Q: What does r2SCAN+rVV10 give for Zr₃Ta₂Ga₃ in P6₃/mcm, #193?
A: The bulk modulus is 148 GPa.

Q: What does r²SCAN give for Li₃Al₂CrO₆ in C2/m, #12?
A: The bulk modulus is 151 GPa.

Q: What does r²SCAN give for Y₃Mg₂Pd₃ in P6₃/mcm, #193?
A: The bulk modulus is 65 GPa.

Q: What does r2SCAN+rVV10 give for CdGa₆Te₁₀ in C2, #5?
A: The bulk modulus is 32 GPa.

Task: estimate the r²SCAN result for MgAuZn₂ in Cmcm, #63.
Answer: bulk modulus 85 GPa

Q: What does r²SCAN give for Pd4AgGa in C2/m?
A: The bulk modulus is 153 GPa.

Q: What does r²SCAN give for ZrVGe in I4/mmm, #139?
A: The bulk modulus is 132 GPa.

Task: estimate the r²SCAN result for MnFeCo₂ in P4/mmm, #123.
Answer: bulk modulus 205 GPa

Q: What does r2SCAN+U give for NaV2O4 in Pmmn?
A: The bulk modulus is 86 GPa.

Q: What does r2SCAN+rVV10 give for elpasolite Cs₂KGaF₆?
A: The bulk modulus is 45 GPa.

Q: What does r²SCAN give for Y3FeGe3 in C2/m?
A: The bulk modulus is 85 GPa.

Task: estimate the r2SCAN+rVV10 result for AgZn2F5 in Cmcm.
Answer: bulk modulus 74 GPa

Task: estimate the r2SCAN+rVV10 result for Ag₂CdSiTeS₃ in Cm, #8.
Answer: bulk modulus 55 GPa

Task: estimate the r²SCAN result for Re5Co in Cmmm.
Answer: bulk modulus 359 GPa

Q: What does r2SCAN+rVV10 give for CeRhIn₄Sb in P4/mmm, #123?
A: The bulk modulus is 72 GPa.

Q: What does r²SCAN give for Mn₄FeGe₃ in P-31m, #162?
A: The bulk modulus is 108 GPa.

Q: What does r2SCAN+rVV10 give for Cu₂HgSiS₄ in Pmn2₁, #31?
A: The bulk modulus is 84 GPa.

Task: estimate the r²SCAN result for YTh₄ in Immm, #71.
Answer: bulk modulus 50 GPa

Task: estimate the r²SCAN result for FeCo4Al3 in Im-3m.
Answer: bulk modulus 202 GPa

Task: estimate the r²SCAN result for InGa₇O₁₂ in P-1, #2.
Answer: bulk modulus 174 GPa

Task: estimate the r²SCAN result for Ta2Co3Si in P63/mmc.
Answer: bulk modulus 266 GPa

Q: What does r2SCAN+rVV10 give for Cu2MgGeSe4 in I-4?
A: The bulk modulus is 65 GPa.

Q: What does r²SCAN give for Ca₃Zn₂Sn₃ in Cmcm, #63?
A: The bulk modulus is 48 GPa.

Task: estimate the r²SCAN result for SmNiSi₃ in Cmmm, #65.
Answer: bulk modulus 125 GPa